{"formula": "an O vacancy with added NH near the interface of amorphous SiO2 on amorphous InGaZnO4", "case": "0.8 Å into the amorphous InGaZnO4 from interface 1", "xc": "DFT-r2SCAN", "remark": "one site in one model; a lower structure may be missing; not checked against measurements", "energy required to remove the bound NH as a free radical with the electron chemical potential at mid-gap of amorphous InGaZnO4 [eV]": 3.40, "BE w.r.t. free NH radical (E_F at amorphous InGaZnO4 CB minimum, positive = bound) [eV]": 4.91}